First-principles data

Within HSE06, In6AlAs2Sb5 (space group Cm) is found to have a computed energy gap between occupied and unoccupied states of 0.033 eV.
Within r2SCAN, neutral N at an interstitial site in Mg₂FeO₄ (space group I4₁/amd, no. 141) (28-atom simulation cell) is found to have a DOS near E_F (about ±0.4 eV) of 0.123 states/eV per atom, a degree of spin polarisation around E_F of 7.84 %, a total spin moment per cell of 19 μ_B and a maximum local spin moment of 3.850 μ_B.
Co₃Si (space group Pm3̄m, no. 221) was studied in r2SCAN, where its computed electronic band gap equals 0.00 eV. When Co3Si (phase not stated) is measured, the band gap is 0 eV (metallic, no gap).
Within r2SCAN, the (110) surface plane of Se (space group Cmcm, no. 63) (slab thickness = 8.7 Å) (remark: doubtful: it includes the strain energy of another functional's geometry) is found to have a surface energy γ of 0.17 J/m^2. As measured, Se (P3121) has a mean surface energy of 0.291 J/m² (sessile drop).
A nanosheet of HfSeTe (space group P3̄m1, no. 164) (2 layers thick) was studied in vdW-DF2, where its ionization energy equals 5.06 eV.
Within PBEsol, Ti4InSbN2 (space group P-6m2) is found to have a DOS near E_F (about ±0.4 eV) of 0.605 states/eV per atom.
In₃SnBi (space group C2/m, no. 12) was studied in TASK (remark: doubtful), where its DOS near E_F (about ±0.2 eV) equals 0.399 states/eV per atom.
Within r2SCAN, substitutional Pd on the Rh site (next to 3 Ir and 9 Rh) in IrRh₄ (space group R3̄m, no. 166) (1 of 28 replaced) is found to have a substitutional energy of 0.38 eV.
Within vdW-DF3-opt2, Ti₄InBiN₂ (space group P6̄m2, no. 187) is found to have a DOS near E_F (about ±0.4 eV) of 0.637 states/eV per atom.
Within SevenNet-0+D3(BJ) (machine-learned potential), InAl₄As₂Sb₃ (space group Cm, no. 8) (remark: without LO-TO splitting) is found to have a highest Γ-point phonon frequency of 320 cm⁻¹.
Within rVV10, V substituting for Ti in TiMoSTe3 (space group P3m1) (1 in 4) (remark: doubtful: the moment doesn't fit the electron count, so bands are partly filled on this k-mesh) is found to have a total spin moment per cell of 1.296 μ_B and a maximum local spin moment of 0.963 μ_B.
Sn₂SbSe₄ (space group Fdd2, no. 43) was studied in SevenNet-0 (machine-learned potential), where its bulk modulus B_0 equals 29 GPa.
Within PBEsol, the (101̄0) surface plane of ScInTe₂ (space group R3̄m, no. 166) (slab thickness = 10.8 Å) is found to have an average nearest-neighbor distance of 2.871 Å, a film thickness t from the outermost nuclear positions of 9.932 Å and a minimum distance between any two atoms of 2.653 Å.
Within optPBE-vdW, La₃Ag₃Zn₈ (space group C2/m, no. 12) is found to have a DOS near E_F (about ±0.4 eV) of 0.573 states/eV per atom.
A neutral missing Zr atom (next to 4 Au, 4 In and 4 Zr) in Zr₃Au₂In (space group P4/mmm, no. 123) (24-atom simulation cell) was studied in HSE06, where its DOS near E_F (about ±0.4 eV) equals 0.773 states/eV per atom.
Within HSE06, substitutional P on the C site (site 4 of 6) in Sn₃Si₅C₆Ge₂ (space group P1, no. 1) (1 of 12 replaced) (remark: doubtful: the cells may differ in a second way, such as a distortion that only some of them made, so their differences needn't come from the stated change) is found to have a substitutional energy of 0.71 eV.
Pd substituting for Ni in Ni3In (space group P63/mmc) (1 in 18) was studied in r2SCAN (remark: doubtful), where its total spin moment per cell equals 4.564 μ_B.
Within GW (G0W0@r2SCAN), Ru substituting for V in Ta2VO6 (space group P42/mnm) (1 in 4) (remark: not the ground state) is found to have a computed largest gap near E_F of 0.765 eV and a computed energy gap between occupied and unoccupied states of 0.765 eV.
Substitutional H on the O site in Ca₄AsBiO (space group I4mm, no. 107) (1 of 5 replaced) was studied in DD-r2SCANH, where its computed largest gap near E_F equals 1.274 eV, its computed energy gap between occupied and unoccupied states equals 0.695 eV, its total spin moment per cell equals 1 μ_B and its maximum local spin moment equals 0.060 μ_B.
Within revM11, Pb₄Sn₂SeTe₅ (space group P3m1, no. 156) (remark: doubtful: the cell may not be fully relaxed) is found to have a computed largest gap near E_F of 4.529 eV and a computed energy gap between occupied and unoccupied states of 4.529 eV.
Within r2SCAN+rVV10, a nanosheet of Pb₅SnSe₆ (space group Amm2, no. 38) (1L) (remark: doubtful) is found to have a m_h* (harmonic average over directions) of 0.163 mₑ.
Substitutional Ga on the Al site (site 4 of 4) in TiAg₂Al₉ (space group P4/mmm, no. 123) (2.78% Ga-doped) was studied in r2SCAN, where its a equals 3.967 Å, its unit-cell parameter c equals 12.37 Å, its average distance from the impurity site to the 12 nearest atoms equals 2.870 Å and its relative variation of the volume per atom equals 0.117 %.
Within PBEsol, neutral Si on the Zr site in ZrTi₂SiO₈ (space group Cmmm, no. 65) (supercell size: 48 atoms, reference: pure elements) is found to have an E_f of 2.46 eV.
In₄Al₂AsSb₅ (space group C2, no. 5) was studied in MACE-MPA-0 (machine-learned potential), where its bulk modulus B_0 equals 45 GPa.